Simulation summary

Within r²SCAN, W2YLaC3 (Cm) is found to have a La 5d orbital occupancy per atom of 2.2, a La 4f orbital occupancy per atom of 0.2, a centroid of the occupied La 4f PDOS (EF = 0) of -2.10 eV, an Y 4d orbital occupancy per atom of 2.0, a W 5d orbital occupancy per atom of 4.7 and a centroid of the occupied W 5d PDOS (EF = 0) of -3.20 eV.